clean monoclinic HfO2(-111), ordered monolayer of the alcohol C10H5F17O (R-OH → RO* + H*, R = 1H,1H,2H,2H-perfluorodecyl, H* on a surface anion) | BEEF-vdW on rev-vdW-DF2 geometries (remark: not checked against measurements; a small difference, which magnifies errors; at one density or more, protons moved, so the layer isn't quite the equation's product) | differential reaction energy per molecule from 2.29 to 3.44 molecules/nm² (negative = favorable) -1.7 eV